Calculated properties

1. Hf₃TcCl₂ (P4mm): r2SCAN spin polarisation of the current, negative for the minority spin 0.0 %
2. Ni3P (R3): r2SCAN spin polarisation of the current, negative for the minority spin 0.0 %, lowest plasma frequency of any direction 2.42 eV, highest plasma frequency of any direction 2.50 eV, resistivity times mean free path 18.1 10⁻¹⁶ Ω m², resistivity times mean free path, along the best axis 16.8 10⁻¹⁶ Ω m², resistivity times mean free path, along the worst axis 18.8 10⁻¹⁶ Ω m²
3. LuZrSb (I4/mmm): r2SCAN+rVV10 spin polarisation of the current, negative for the minority spin 0.0 %, root-mean-square Fermi velocity 3.45 10⁵ m/s, lowest plasma frequency of any direction 2.89 eV, resistivity times mean free path 15.5 10⁻¹⁶ Ω m², resistivity times mean free path, along the best axis 13.4 10⁻¹⁶ Ω m², resistivity times mean free path, along the worst axis 22.4 10⁻¹⁶ Ω m²
4. NdIrPt₂Be₂ (Cccm): r2SCAN+rVV10 spin polarisation of the current, negative for the minority spin 0.0 %, root-mean-square Fermi velocity 6.74 10⁵ m/s, lowest plasma frequency of any direction 3.20 eV, resistivity times mean free path 13.8 10⁻¹⁶ Ω m², resistivity times mean free path, along the best axis 7.4 10⁻¹⁶ Ω m², resistivity times mean free path, along the worst axis 26.6 10⁻¹⁶ Ω m²